| Crystal | Space group | Case | Theory | Result | measured |
|---|---|---|---|---|---|
| Nb2Se3 | P21/m | +2.4% biaxial strain in the (100) plane | DFT-PBEsol | density of states N(E) averaged over approximately EF ± 0.2 eV 0.516 states/eV per atom; strain-induced change in total energy 10.32 meV per atom; direction-averaged in-plane stress σip (positive for tension) 3.468 GPa | - |
| Si4CSn3 | Cm | at 1 GPa | DFT (r2SCAN) | d_max from C to its first coordination shell 2.198 Å; volumetric strain -1.320 % | - |
| ScSeS | P-1 | - | DFT (r2SCAN) | E_f -1.7 eV per atom | - |
| NbCu2 | I4/mmm | on the lattice of MoCu2 | MS2 | density of states N(E) averaged over approximately EF ± 0.2 eV 0.616 states/eV per atom; average electron speed at the Fermi level 6.265 10⁵ m/s | - |
| ZnCd2Se3 | P3m1 | - | DFT-PBEsol | cell volume per atom 26 Å³/atom | - |
| TiGe2 | Pnma | on the lattice of WGe2 | DFT-PBEsol | theoretical band gap 0.0 eV | unstrained TiGe2 (Fddd): band gap = 0 eV (metallic, no gap) |
| Ru2Mo3V4 | P-3m1 | at 8 GPa | DFT-PBEsol | cell volume per atom 13 Å³/atom | - |
| As4Se2S3 | C2/c | -3.6% uniaxial strain along [100], other dimensions held | MGGAC | effective mass of electrons 0.58 m0 | - |